Simulation summary

We ran r2SCAN on a Ga DB (N_3 back-bonds) with added Cl, SiO₂ on polar Al₀.₂₅Ga₀.₇₅N, near-interface (0.6 Å into the Al0.25Ga0.75N from interface 1, the metal face, (0001), of Al0.25Ga0.75N against SiO2) (remark: one site in one model; one charge is only metastable; a lower structure may be missing; the passivant also bonds to other atoms; a nearby site is lower; a lower state of another sort isn't counted; the same calculation in HSE06 missed its lab check) and found that its defect transition level (-1/-2) above E_V of Al₀.₂₅Ga₀.₇₅N is 3.28 eV.
We ran r2SCAN on interstitial hydrogen close to the interface between Al₂O₃ and Al₀.₂₅Ga₀.₇₅N(0001) (2.4 Å into the Al0.25Ga0.75N from interface 2, the N face, (000-1), of Al0.25Ga0.75N against Al2O3, bonded to 1 N at charge +1, bonded to 2 Al + 1 Ga at charge -1) (remark: one site in one model; one charge is only metastable; the same calculation in HSE06 missed its lab check) and found that its defect transition level (+1/0) above E_V of Al₀.₂₅Ga₀.₇₅N is 3.88 eV.
We ran HISS on Si_Al at an interfacial Al dangling bond with three N back-bonds in Si₃N₄ on the polar faces of Al₀.₂₅Ga₀.₇₅N (0.7 Å into the Al0.25Ga0.75N from interface 1, the metal face, (0001), of Al0.25Ga0.75N against Si3N4) (remark: one site in one model; the same calculation in HSE06 missed its lab check) and found that its defect transition level (+1/0) above E_V of Al₀.₂₅Ga₀.₇₅N is 3.06 eV.